Cu<sub>15</sub>Co (space group P-6m2, no. 187) / LDA / density of states within about 0.4 eV of the Fermi energy: 0.573 states/eV per atom / max. atomic spin moment m<sub>s</sub>: 0.001 μ_B / spin polarisation of the electronic states near the Fermi level: -24.47 %
Sn<sub>4</sub>HfSe<sub>10</sub> (space group P-3m1, no. 164) / HSE06@PBE / calculated electronic band gap: 1.23 eV
VTlAgF<sub>6</sub> (space group F-43m, no. 216), -4.5% equibiaxial strain in (111) / r2SCAN / volume per atom: 16.8 Å3/atom
BiAgSb<sub>2</sub>Te<sub>4</sub> (space group Pmmm, no. 47) / MACE-MPA-0 (machine-learned potential) / total-energy difference E − E(ordered I4/mmm): -7.765 meV atom⁻¹
CdPb<sub>3</sub>Te<sub>4</sub> (space group R-3m, no. 166) / GFN1-xTB (tight binding) / volume per atom: 29.8 Å3/atom
SmKSe<sub>2</sub> (space group R-3m, no. 166), uniaxial [11-20] strain of -2% / PBEsol / c: 22.60 Å / mass density: 4.910 g cm⁻³ / mean NN distance: 3.000 Å / shortest bond length from K to its first coordination sphere: 3.290 Å / longest K–neighbour distance in the first coordination sphere: 3.304 Å / mean transverse normal strain: 0.632 %
NbTa<sub>4</sub>CrC<sub>6</sub> (space group P2/m, no. 10) / r2SCAN / magnetic moment per atom: 0.19 μ_B/atom
AlIn2GaN4 (space group I-4) / r2SCAN / volume per atom: 13.0 Å3/atom